Q: What does LDA give for CaAl2As2 (space group R-3m, rhombohedral)?
A: The heat of formation is -0.70 eV per atom.

Task: estimate the MS-B86bl result for CuAl2-type In2Cu (space group I4/mcm).
Answer: D(E) averaged from about 0.2 eV below to about 0.2 eV above EF 0.378 states/eV per atom

Q: What does HSE06 give for Zr6CO2 (space group P-31m)?
A: The D(E) averaged from about 0.2 eV below to about 0.2 eV above EF is 0.582 states/eV per atom.

Q: What does r2SCAN+SOC give for Zr4PdAu (space group Cmmm, orthorhombic)?
A: The calculated E_gap is 0.00 eV.

Q: What does r2SCAN+D3(BJ) give for 3R-TaS2 (biaxial ε∥ = -1%, (0001) plane)?
A: The minimum optical phonon frequency ω_min at the Γ point (imaginary modes negative) is 237.0 cm-1.

Q: What does r²SCAN give for Cd2GeSiAs2P2 (space group C2)?
A: The heat of formation is -0.20 eV per atom.

Q: What does r²SCAN give for Li2MgIr3Ni3Ga3 (space group Imm2, orthorhombic)?
A: The mean Li–neighbor distance (8 nearest neighbors) is 2.516 angstrom.

Q: What does PET-MAD-S 1.6+D3(BJ) (machine-learned potential) give for In2Al2PAs3 (space group P-4m2, tetragonal) (biaxial ε∥ = +1%, (110) plane)?
A: The minimum optical phonon frequency ω_min at the Γ point (imaginary modes negative) is 60.14 cm-1.

Task: estimate the r²SCAN result for Ir2Cu2Ag (space group C2/m).
Answer: mass per unit volume 14.87 g/cm^3, mean nearest-neighbour distance 2.644 angstrom, unit-cell edge length a 4.699 angstrom, b lattice parameter 2.714 angstrom, c-axis lattice parameter 10.96 angstrom and β (conventional cell) 98.19 deg

Task: estimate the PET-OMat-S (machine-learned potential) result for BaAuInGe2 (space group I-4m2) (remark: without LO-TO splitting).
Answer: highest Γ-point phonon frequency 176 cm-1

Q: What does GGA-PBEsol give for SbGaF6 (space group R-3, rhombohedral) (remark: doubtful)?
A: The effective mass of electrons is 0.73 m₀.

Task: estimate the r2SCAN+D3(BJ)-ATM result for ZnIn2O4 (space group Cmcm, orthorhombic).
Answer: heat of formation -1.66 eV per atom